{"formula": "TiSi2", "sg": "Fddd", "case": "Cl trapped at a vacancy of Si, Cl next to 5 Ti and 9 Si", "xc": "r²SCAN", "smallest ħω of the three localized Cl modes in a rigid host lattice [meV]": 28, "energy quantum of the second-highest of the three localised chlorine vibrations with the host held fixed [meV]": 29, "vibrational quantum hν of Cl in a rigid host (stiffest of three modes) [meV]": 31}